Calculated properties

Within HSE06, an O atom (bonded to 3 Hf at 2.06 to 2.10 Å; 4.2 Å into the amorphous HfO2 from the interface) in a stack of HfO2 on (110) GaAs (remark: one small model of the interface) is found to have an oxygen partial atomic charge (IAO scheme, ground state) of -0.77 e.